First-principles data

When the defect pyrochlore phase of NaTaO3 (no external stress) is calculated with HSE06 on r2SCAN+rVV10 geometries (remark: not checked against measurements; the defect-pyrochlore cell's phonons weren't tested), the E − E_perovskite is 414.5 meV per formula unit.